DFT results

When orthorhombic Hf1 Mo2 O1 (space group Cmmm) is calculated with MACE-MPA-0 (machine-learned potential) (remark: doubtful: it relaxed to a cell whose proportions differ from the given one's by over 8%), the lowest zone-center optical phonon frequency (negative if imaginary) is -105.8 cm⁻¹.